Calculated properties

According to r2SCAN+rVV10, monoclinic Cr<sub>2</sub>GeTe<sub>3</sub> (P2<sub>1</sub>/m, monoclinic) (remark: the magnetic order is undecided) has a largest atom-resolved magnetic moment of 3.51 Bohr magnetons, a J<sub>s</sub> of 0.50 T, an absolute spin polarisation at the Fermi level of 82 % and an energy advantage of parallel spin alignment over the best alternative arrangement of 1 meV per magnetic atom. At the r2SCAN+U level, monoclinic InMnCuO<sub>4</sub> (P2/m, monoclinic) shows a heat of formation of -1.61 eV atom⁻¹.